Simulation summary

| crystal | symmetry | case | theory | remark | net magnetic moment [μB/atom] |
|---|---|---|---|---|---|
| Sn₂V₂CGe₃ | Pmm2 | lattice fixed to that of Sn₂Si₂CGe₃ | r2SCAN meta-GGA | - | 0.31 |
| Ni2Co3Pd | P-6m2 | - | HSE06 hybrid DFT | doubtful: the run may have ended in a false, metastable or unconverged electronic or spin state | 1.26 |
| CrAu₅ | Cmmm | lattice fixed to that of WAu₅ | SCAN+rVV10 | - | 0.71 |
| MnFe₂Pd₃ | P4/mmm | - | PBEsol+SOC | not the ground state | 1.77 |